Computed values

Ir (#225), freestanding 1.09-nm-thick (110)-oriented thin film, 8 atomic layers thick, top surface covered by an ordered chlorine overlayer at 9.5 atoms nm⁻², T = 300 K, current ∥ [1-10] | PBEsol on rescaled r2SCAN geometries (remark: not checked against measurements; functionals differ widely on its moments; the adsorbed atoms are so close that they probably repel and overlap; for the clean film: a lower magnetic state may have been missed) | fraction of the adsorbate-free film's ballistic conductance along the same lattice direction 0.907
NiSi (#62), freestanding 0.84-nm-thick (001)-oriented thin film, atomic layers: 12, termination: Si on Ni (both surfaces), as-cut outer layer spacing: 0.59 Å, adsorbate: O (ordered, top surface), coverage: 5.9 atoms/nm², temperature: 300 K, current direction: [100] | PBEsol on rescaled r2SCAN geometries (remark: not checked against measurements; for the clean film: a slightly lower magnetic state may exist) | fraction of the adsorbate-free film's ballistic conductance along the same lattice direction 0.886
RuAl (Pm-3m), free-standing 2.95 nm thick (110) film, 14 atomic layers, with 7.9 H atoms/nm² adsorbed in an ordered layer on the top face, 300 K, current along [001] | r2SCAN meta-GGA (remark: not checked against measurements; a slightly lower magnetic state may exist; for the clean film: magnetic here, unlike the bulk, perhaps spuriously; for the clean film: functionals differ widely on its moments) | fraction of the adsorbate-free film's ballistic conductance along the same lattice direction 0.961
MoSi2 (I4/mmm), free-standing 0.78 nm thick (001) film, 6 atomic layers, both faces Si-terminated and cut 1.29 Å above the next Mo layer, with 9.7 O atoms/nm² adsorbed in an ordered layer on the top face, 300 K, current along [110] | RPBE on rescaled r2SCAN geometries (remark: not checked against measurements; partly reconstructed from the ideal cut; for the clean film: very sensitive to the Fermi level) | fraction of the adsorbate-free film's ballistic conductance along the same lattice direction 0.776